{"formula": "Pt₂Ag₃", "sg": "R3̄m", "xc": "r²SCAN", "density of states N(E) averaged over approximately E_F ± 0.2 eV [states/eV per atom]": 0.363}
{"formula": "Y₃SbTe₂", "sg": "P3̄m1", "xc": "r²SCAN", "density of states N(E) averaged over approximately E_F ± 0.2 eV [states/eV per atom]": 0.482, "free-carrier plasma energy averaged over all directions [eV]": 4.829, "intraband plasma frequency ω_p (E ∥ ab) [eV]": 4.865, "intraband plasma frequency ω_p (E ∥ c) [eV]": 4.755, "direction-averaged ρλ [10⁻¹⁶ Ω m²]": 16.18, "in-plane ρλ product [10⁻¹⁶ Ω m²]": 15.94}
{"formula": "A15 V₃Pd", "xc": "vdW-DF-C09", "density of states N(E) averaged over approximately E_F ± 0.2 eV [states/eV per atom]": 1.599}
{"formula": "PtAgZn₆", "sg": "P6̄m2", "xc": "MS0", "density of states N(E) averaged over approximately E_F ± 0.2 eV [states/eV per atom]": 0.281}
{"formula": "La₂PdGa", "sg": "P4/mmm", "xc": "WC", "density of states N(E) averaged over approximately E_F ± 0.2 eV [states/eV per atom]": 0.672, "mean Fermi speed [10⁵ m/s]": 3.682}
{"formula": "AuCd-type NbPt", "case": "ε_[001] = -1.6%, uniaxial", "xc": "PBEsol", "density of states N(E) averaged over approximately E_F ± 0.2 eV [states/eV per atom]": 0.816, "mean Fermi speed [10⁵ m/s]": 4.244, "strain energy [meV atom⁻¹]": 4.424, "uniaxial stress (+ tensile, − compressive) [GPa]": -5.720}
{"formula": "Mo₂RhPt", "sg": "Pmmm", "xc": "LDA", "density of states N(E) averaged over approximately E_F ± 0.2 eV [states/eV per atom]": 0.783, "mean Fermi speed [10⁵ m/s]": 4.238}
{"formula": "RbNaIn₂Si₂", "sg": "P4mm", "xc": "PBEsol", "density of states N(E) averaged over approximately E_F ± 0.2 eV [states/eV per atom]": 0.171}
{"formula": "LaMn₂AlGaC", "sg": "P4mm", "xc": "HSE06", "density of states N(E) averaged over approximately E_F ± 0.2 eV [states/eV per atom]": 0.352, "spin polarisation near the Fermi level [%]": -14.00, "largest atomic spin magnetic moment [μ_B]": 3.450}
{"formula": "Cr3Si-type Nb₃Pt", "xc": "LDA", "density of states N(E) averaged over approximately E_F ± 0.2 eV [states/eV per atom]": 1.262, "arithmetic mean of the Voigt and Reuss shear moduli [GPa]": 87.57, "Hill-averaged Young's modulus [GPa]": 233.9, "C11 [GPa]": 428.6, "C12 [GPa]": 141.5, "C44 [GPa]": 62.18}
{"formula": "Ru₅Al₃", "sg": "P6̄m2", "xc": "r²SCAN", "density of states N(E) averaged over approximately E_F ± 0.2 eV [states/eV per atom]": 0.662}
{"formula": "Mn₂CoSn", "sg": "F4̄3m", "xc": "PBEsol+SOC", "density of states N(E) averaged over approximately E_F ± 0.2 eV [states/eV per atom]": 1.325, "largest atomic spin magnetic moment [μ_B]": 3.246, "maximum magnitude of the site-projected orbital moment [μ_B]": 0.070}
{"formula": "Ge₂SiC", "sg": "P4̄m2", "xc": "TPSS", "density of states N(E) averaged over approximately E_F ± 0.2 eV [states/eV per atom]": 0.064}
{"formula": "TiPdAu", "sg": "I4mm", "xc": "r²SCAN", "density of states N(E) averaged over approximately E_F ± 0.2 eV [states/eV per atom]": 0.467, "mean Fermi speed [10⁵ m/s]": 4.010}
{"formula": "YGa", "sg": "Cmcm", "xc": "HSE03", "density of states N(E) averaged over approximately E_F ± 0.2 eV [states/eV per atom]": 0.684, "mean Fermi speed [10⁵ m/s]": 3.045}
{"formula": "ZrPtGa", "sg": "P6₃/mmc", "case": "ε_[112̄0] = +1.5%, uniaxial", "xc": "HSE06", "density of states N(E) averaged over approximately E_F ± 0.2 eV [states/eV per atom]": 0.472, "uniaxial stress (+ tensile, − compressive) [GPa]": 3.212}